First-principles data

## TaFeB in Pnma
r2SCAN results
volumetric mass density: 12.31 g/cc
energy above the convex hull of competing phases: 35 meV per atom
E_coh: 6.83 eV per atom
density of states at the Fermi energy: 0.23 per eV per atom

## ZrTi2Ni3As in P4/nmm
r2SCAN results
average volume per atom: 14.2 Å³/atom